Simulation summary

[transition-state theory with Eckart tunneling on ωB97M-V//ωB97X-D3(BJ)] gas-phase abstraction Nb((CH3)3CN)(N(CH3)2)3 + OH → Nb(CH3C(CH2)(CH3)N)(N(CH3)2)3 + H2O (remark: not checked against measurements; overstated, as the saddle lies below the reactants; the pair may be trapped as a complex): decadic logarithm of the reaction rate constant in cm³ per molecule per second at 100 °C in the high-pressure limit = -12.4, decadic logarithm of the reaction rate constant in cm³ per molecule per second at 200 °C in the high-pressure limit = -12.5, decadic logarithm of the reaction rate constant in cm³ per molecule per second at 300 °C in the high-pressure limit = -12.6, decadic logarithm of the reaction rate constant in cm³ per molecule per second at 400 °C in the high-pressure limit = -12.6